{"formula": "amorphous SiO2 with 4.1 OH/nm²", "case": "band of the antisymmetric Si-O stretch of O bonded to two Si (mixed with the Si-O stretch of OH bonded to Si; bend of OH bonded to Si; the lower in wavenumber of 2 such; 2 modes per cell) at the reacting site after the step O-H* + O-Si(nPr)Cl2* → (O)2Si(nPr)Cl* + HCl (earlier: Si(nPr)Cl3 binds at O-H and loses Cl as HCl), computational cell 1.5 nm² in area", "xc": "GGA-PBEsol", "remark": "such values missed their lab check in r2SCAN+rVV10; one small patch, and a learned potential made the glass; the product may have lower forms", "harmonic band position averaged over modes with intensities as weights [cm-1]": 929}
{"formula": "β-Ga2O3", "sg": "C2/m, monoclinic", "case": "F_{O}–Be_{Ga}, charge 0, at a 4-fold site of Ga and a 3-fold site of O, Cs symmetry, local vibrational mode: the 2nd highest of 2", "xc": "r²SCAN", "remark": "its lab check passed, but had no case like this; may lie within the host's longitudinal optical band", "harmonic wavenumber ν̃ [cm-1]": 847}
{"formula": "amorphous InGaZnO4 with 6.9 OH/nm²", "case": "band of the bend of NH bonded to C and Si (mixed with the antisymmetric deformation of CH3 bonded to C; the higher in wavenumber of 2 such; one mode per cell) at the reacting site before the step O-SiH2(NHtBu)* + H2O → O-SiH2(OH)* + tBuNH2 (earlier: SiH2(NHtBu)2 binds at O-H and loses NHtBu as tBuNH2), computational cell 1.2 nm² in area", "xc": "GGA-PBEsol", "remark": "such values missed their lab check in r2SCAN+rVV10; one small patch, and a learned potential made the glass", "band position (harmonic approximation) [cm-1]": 1364}
{"formula": "β-Si3N4(0001) with NH2 and NH coverages of 6.0 and 6.0 nm⁻²", "case": "band of the twist of NH2 bonded to Hf and Si (mixed with the wag of NH2 bonded to Hf and Si; the higher in wavenumber of 2 such; one mode per cell) at the reacting site before the step N-HfCl2(NH2)* + NH3 → N-HfCl(NH2)2* + HCl (earlier: HfCl4 binds at N-H and loses Cl as HCl, then NH3 replaces the grafted group's Cl with NH2, releasing HCl), computational cell 1.5 nm² in area", "xc": "GGA-PBEsol", "remark": "such values missed their lab check in r2SCAN+rVV10", "band position (harmonic approximation) [cm-1]": 1079}
{"formula": "H-terminated Si(110) (apart from the reaction site)", "case": "band of the Si-H stretch of SiH bonded to Ge and two Si (one mode per cell) at the reacting site after the step SiH3CH3(g) → SiH2CH3* + H* (at two bonded surface atoms (bare Ge and bare Ge)), computational cell 1.3 nm² in area", "xc": "rev-vdW-DF2", "remark": "the product may have lower forms", "band position (harmonic approximation) [cm-1]": 2069}
{"formula": "bare Ir(111)", "case": "band of the antisymmetric N-C stretch of CH3 bonded to N (mixed with the rock of CH3 bonded to N; the 2nd highest in wavenumber of 3 such; one mode per cell) at the reacting site after the step Ti(NMe2)4 → Ti(NMe2)3* + NMe2*, 1.0 nm² cell", "xc": "rev-vdW-DF2", "remark": "such values missed their lab check in r2SCAN+rVV10; the product may have lower forms", "band position (harmonic approximation) [cm-1]": 1102}
{"formula": "hydroxylated hexagonal La2O3(0001) with 10.0 × 10¹⁴ OH per cm²", "case": "gain peak (mostly the O-H stretch of weakly hydrogen-bonded OH bonded to three La) in the infrared difference spectrum (after less before, reacting groups only, field normal to the surface, 20 cm-1 line width) of the step O-H* + MoO2Cl2 → O-MoO2Cl* + HCl, computational cell 1.2 nm² in area", "xc": "r2SCAN+rVV10", "remark": "such values missed their lab check in r2SCAN+rVV10; one of several forms of this termination; the product may have lower forms", "band position (harmonic approximation) [cm-1]": 3760}
{"formula": "3C-GaP", "case": "O_{P}–Mg_{Ga}, charge -1, Cs symmetry, local vibrational mode: the highest of 3, shared by the defect's O and Mg", "xc": "HSE06 at r2SCAN's lattice", "harmonic mode frequency ω (64-site supercell, Brillouin zone sampled at one point) [cm-1]": 491}